First-principles data

Crystal, Symmetry, Case, Theory, Remark, Result
Hf2S3, R-3, -, HSE06, -, density of electronic states g(E) within roughly 0.2 eV on either side of the Fermi level 0.274 states/eV per atom
S3 Sb1 Sc1, P2₁/m, -, r2SCAN+D3(BJ), -, volume per atom 23.1 A^3/atom
Cd4 Mg1 S2 Se3, Cm, -, r²SCAN, -, lattice parameter a 7.330 Å; lattice constant b 4.232 Å; unit-cell edge length c 17.51 Å
ScFe4P2, P42/mnm, "(001) surface, 8.8 Å film", r²SCAN, doubtful, electron work function 4.12 eV